We ran r2SCAN meta-GGA on the (101) surface of AgIr3O8 in Immm and found that its WF is 4.76 eV. We ran r2SCAN, from the optical spectrum on NO7W3 in Amm2 and found that its ω_p,intra is 3.17 eV. We ran Meep, on r2SCAN with the gap of HSE06 on ordered Ta1.5Nb1.5VIr4Ge4 in P-4 (remark: a lower bound) and found that its ER of the wire-grid polarizer (WGP) at 365 nm is 67.6 dB. We ran r2SCAN meta-GGA on O6PbTeTi in Pna21 (temperature: 300) and found that its highest principal lattice thermal conductivity (LTC) at room temperature from an r2SCAN phonon BTE calculation is 3.71 W/mK, its r2SCAN-BTE orientationally averaged lattice thermal conductivity at room temperature in the isotopically pure limit is 2.61 W/mK, its 4-phonon to total scattering rate ratio for heat-carrying modes (phonon BTE, r2SCAN, 300 K) is 6.7 %, its MFP below which phonons contribute 50% of κ_lat at room temperature (r²SCAN, BTE) is 8.8 nm, its r2SCAN-BTE κ_l ∥ a at room temperature is 2.09 W/mK and its lattice thermal conductivity along the b axis at room temperature (BTE, r2SCAN) is 1.97 W/mK. When BaO6Ta4 in P4/mmm is calculated with r2SCAN meta-GGA, the bulk modulus is 220 GPa. We ran HSE06 hybrid DFT on S3Tl2 in P63mc and found that its calculated band gap is 0.44 eV. We ran HSE06 hybrid DFT on Fe2P2Th in P3221 and found that its calculated band gap is 0.00 eV. When Ta2ZnC in P63/mmc is calculated with r2SCAN meta-GGA, the shear modulus μ is 110 GPa and the Young's modulus (Y) is 277 GPa. When Tl2InSbSe4 in R-3m is calculated with r2SCAN meta-GGA, the formation energy is -0.52 eV atom⁻¹. When Hf3O30Pb10Sn7 in R3 is calculated with r2SCAN+rVV10, the formation energy is -2.01 eV atom⁻¹. We ran Boltzmann equation in the hybrid HSE06 on Ga2Ge2Ir2RuZn in Pnn2 (temperature: 300) and found that its mean relative phonon linewidth at room temperature (HSE06) is 2.3 % and its off-diagonal share of the lattice thermal conductivity at room temperature in an HSE06 BTE calculation is 23.42 %. We ran r2SCAN meta-GGA on ordered AgW0.5Mo0.5O3 in Fm-3m and found that its net magnetization is 0.04 Bohr magnetons per atom. When the (110) surface of CdZnSb4 in P41 is calculated with r2SCAN+rVV10, the surface energy γ is 0.57 J/m2. We ran r2SCAN meta-GGA on ordered OsGa2.5Al0.5 in Cmm2 and found that its shear modulus μ is 79 GPa and its Young's modulus (Y) is 198 GPa. When AlBe2CuO4 in P-3m1 is calculated with PBEsol, quasi-harmonic to first order, the orientationally averaged linear TEC α at room temperature (GGA-PBEsol) is 6.1 10⁻⁶/K, the mean linear CTE (300–1000 K, PBEsol) is 8.7 10⁻⁶/K, the mode-averaged Grüneisen parameter at room temperature calculated with the PBEsol functional is 1.12 and the PBEsol thermal pressure coefficient at room temperature is 3.46 MPa/K. We ran r2SCAN meta-GGA on Li2YScC2 in F-43m and found that its volume is 13.9 A^3/atom. When AsCuSSi in R3m is calculated with r2SCANh, the formation energy is -0.39 eV atom⁻¹. We ran r2SCAN meta-GGA on Ga2YZn in Cmcm and found that its resistivity scaling figure of merit ρ_0 × λ is 18.4 10⁻¹⁶ Ω m², its best-axis ρλ product is 15.5 10⁻¹⁶ Ω m², its resistivity–mean free path product along the least favorable axis is 28.9 10⁻¹⁶ Ω m² and its current spin polarization P (majority minus minority) is 0.00 %. When Br4SbSc4Se in P-3m1 is calculated with r2SCAN meta-GGA, the calculated density is 4.40 g/cm^3, the energy above the lowest-energy combination of other phases is 11 meV atom⁻¹, the cohesive energy per atom is 4.32 eV atom⁻¹ and the N(E_F) is 0.42 per eV per atom. When CsHgAlSe3 in P21/c is calculated with r2SCAN meta-GGA, the net magnetization is 0.00 Bohr magnetons per atom. We ran r2SCAN meta-GGA on ZrRhSn in Cm and found that its formation energy is -0.83 eV atom⁻¹. We ran DFT (PBEsol) on Cr2GaB in P63/mmc and found that its shear modulus μ is 119 GPa and its Young's modulus (Y) is 296 GPa. We ran DFT (PBEsol) on Al3IrNb2 in P63/mmc and found that its net magnetization is 0.00 Bohr magnetons per atom. We ran r2SCAN meta-GGA on CRh2Ta4 in Fd-3m and found that its calculated density is 14.89 g/cm^3, its energy above the lowest-energy combination of other phases is 20 meV atom⁻¹, its cohesive energy per atom is 7.77 eV atom⁻¹ and its N(E_F) is 0.85 per eV per atom. We ran DD-r2SCANH with spin-orbit coupling on cristobalite-type AsBO4 in I-4 and found that its calculated band gap is 9.07 eV. When Ca3K4LaMn8Sb4Sn4 in P4mm is calculated with r2SCAN meta-GGA, the formation energy is -0.54 eV atom⁻¹. We ran r2SCAN+rVV10 on AsBSe3 in C2/m and found that its formation energy is -0.05 eV atom⁻¹. When Hf4MoN2 in I4/mmm is calculated with DFT (PBEsol), the net magnetization is 0.00 Bohr magnetons per atom. We ran r2SCAN meta-GGA on Au15Cu30K8Na6 in P4/mmm (wavelength: 633, thickness: 10) and found that its redness (a*) is -1, its b* component in CIE L*a*b* color space is -12, its C*_ab is 12, its solar absorptance of a flat surface is 45 %, its visible light transmittance of a film 10 nm thick is 37 % and its energy width of the hyperbolic regime is 0.00 eV. When BiSb in R-3m is calculated with r2SCAN+rVV10, the calculated density is 8.27 g/cm^3, the energy above the lowest-energy combination of other phases is 28 meV atom⁻¹, the cohesive energy per atom is 2.66 eV atom⁻¹ and the N(E_F) is 0.08 per eV per atom. When it is measured, the density is 8.392 g/cm³ (284.15 K, specific gravity of Bi-Sb alloy). When AgLuMgTe3 in R3m (temperature: 300) is calculated with r2SCAN meta-GGA, the c-axis lattice thermal conductivity at room temperature from the Boltzmann transport equation with r2SCAN is 0.81 W/mK. We ran r2SCAN meta-GGA on the (10-13) surface plane of BBeTi in P63/mmc and found that its WF is 3.94 eV.